Computed values

tetragonal AsOBr (No. 129)
functional: r²SCAN+D3(BJ)
average electron effective mass: 0.26 m₀

Zn2Ge2PAs3 (C2)
functional: PBEsol+SOC
average electron effective mass: 0.03 m₀

rhombohedral KIBr$_2$ (No. 166)
functional: AM05
average electron effective mass: 0.91 m₀

monoclinic Cs$_5$HBr$_4$ (No. 12)
functional: DFT-r2SCAN
average electron effective mass: 0.90 m₀

trigonal ordered CaCd$_{0.5}$Zn$_{1.5}$Te$_3$ (No. 156)
functional: r²SCAN+D4
average electron effective mass: 0.16 m₀

rhombohedral Lu$_2$BiSbO$_6$ (No. 146)
functional: DFT-PBEsol
average electron effective mass: 0.73 m₀

BeHg2ZnTe4 (Pmm2)
functional: r²SCAN+rVV10+SOC
average electron effective mass: 0.07 m₀

monoclinic YNbS$_4$ (No. 13)
functional: DFT-r2SCAN
average electron effective mass: 1.17 m₀

orthorhombic ordered Mg$_{0.25}$Zn$_{0.75}$Te$_{0.5}$S$_{0.25}$Se$_{0.25}$ (No. 38)
functional: AK13
average electron effective mass: 0.23 m₀

cubic Cs$_3$TeO$_4$H (No. 215)
functional: AM05
average electron effective mass: 1.29 m₀

InGa4As4Sb (Cm)
functional: DFT-r2SCAN
average electron effective mass: 0.03 m₀

orthorhombic BaAl$_2$Te$_2$Se$_2$ (No. 30)
functional: DFT (LDA)
remark: doubtful
average electron effective mass: 0.39 m₀

rhombohedral ZnSc$_4$As$_4$S (No. 160)
functional: AM05
average electron effective mass: 4.20 m₀

RbBiTe2 (R-3m)
functional: WC
average electron effective mass: 0.14 m₀

monoclinic AgHg$_2$AlSe$_2$S$_2$ (No. 8)
functional: DFT-r2SCAN
average electron effective mass: 0.12 m₀

monoclinic LaInSe$_2$ (No. 11)
functional: DFT-r2SCAN
average electron effective mass: 0.59 m₀

AlGaTe5 (I-4)
functional: PBEsol+D3(BJ)
remark: doubtful
average electron effective mass: 0.42 m₀

orthorhombic ordered Mg$_{0.25}$Zn$_{0.75}$Te$_{0.75}$Se$_{0.25}$ (No. 38)
functional: r²SCAN+rVV10
average electron effective mass: 0.13 m₀

trigonal Pb$_3$ZnS$_3$Se (No. 156)
functional: DFT-PBEsol
average electron effective mass: 0.48 m₀

tetragonal SrLiSF (No. 129)
functional: DFT-PBEsol
average electron effective mass: 0.54 m₀

NaLaIn2I6 (No. 146)
functional: LAK
remark: doubtful
average electron effective mass: 2.24 m₀

triclinic InPOTeSe$_2$ (No. 1)
functional: DFT-PBEsol
remark: doubtful
average electron effective mass: 0.25 m₀

monoclinic ordered SnPtS$_2$Te$_{0.5}$Se$_{1.5}$ (No. 8)
functional: rVV10
remark: doubtful: the gap is so narrow that the bands may be inverted
average electron effective mass: 0.62 m₀

trigonal ordered Sc$_{0.25}$Ga$_{0.25}$Al$_{0.5}$N (No. 156)
functional: DFT-PBEsol
average electron effective mass: 0.94 m₀

rhombohedral ZnIn$_2$HfO$_6$ (No. 146)
functional: DFT-PBEsol
average electron effective mass: 0.27 m₀

tetragonal Cu$_2$TlBSe$_4$ (No. 82)
functional: mBJ
remark: doubtful
average electron effective mass: 0.11 m₀

triclinic ordered CuIn$_{0.5}$Al$_{0.5}$S$_{0.5}$Se$_{1.5}$ (No. 1)
functional: WC
average electron effective mass: 0.07 m₀

In2S2Te (I41md)
functional: DFT (LDA)
average electron effective mass: 0.19 m₀

cubic LiBC$_4$P$_4$ (No. 215)
functional: DFT-PBEsol
average electron effective mass: 7.84 m₀

trigonal MgCdSnS$_3$ (No. 156)
functional: DFT (LDA)
average electron effective mass: 0.25 m₀

Cu2HgSeSnTe3 (Cm)
functional: DFT-HSE06
average electron effective mass: 0.05 m₀

tetragonal Li$_2$CaSiS$_4$ (No. 121)
functional: DFT-r2SCAN
average electron effective mass: 0.48 m₀